Calculated properties

Task: estimate the a dielectric-dependent hybrid + SOC result for LaSc0.25In0.75O3/La0.5Bi0.5LuO3 on La0.5Bi0.5LuO3(001).
Answer: valence band offset ΔEv (positive if lower in La0.5Bi0.5LuO3) -0.650 eV, computed Eg(LaSc0.25In0.75O3) 5.350 eV and computed Eg(La0.5Bi0.5LuO3) 3.986 eV